Computed values

| formula | symmetry | method | interband ε2 (3 eV) | interband ε2 (5 eV) |
|---|---|---|---|---|
| monoclinic Y2MgIr2 | C2/c | DFT-r2SCAN | 15 | 7.1 |